We ran DFT-LDA on A7 Sb (biaxial ε$_{∥}$ = -0.5%, (11$\bar{2}$0) plane) and found that its strain energy E$_{s}$ is 0.420 meV atom⁻¹ and its avg. in-plane stress (+ = tension) is -0.451 GPa. We ran vdW-DF3-opt2 on In$_{2}$PbGeTe$_{2}$ (Cm) (biaxial ε$_{∥}$ = +1%, (001) plane) and found that its strain energy E$_{s}$ is 0.899 meV atom⁻¹ and its avg. in-plane stress (+ = tension) is 0.524 GPa. When V2IrC (R3m) (+0.5% uniaxial strain along [11-20]) is calculated with PET-OMat-S (machine-learned potential), the strain energy E$_{s}$ is 0.377 meV atom⁻¹ and the uniaxial tensile stress (negative in compression) is 1.962 GPa. When CdZn$_{2}$S$_{2}$Se (C222) ((001) in-plane biaxial strain of +1.5%, no out-of-plane cell relaxation) is calculated with PET-MAD-S 1.6 (machine-learned potential), the strain energy E$_{s}$ is 4.282 meV atom⁻¹ and the avg. in-plane stress (+ = tension) is 2.200 GPa.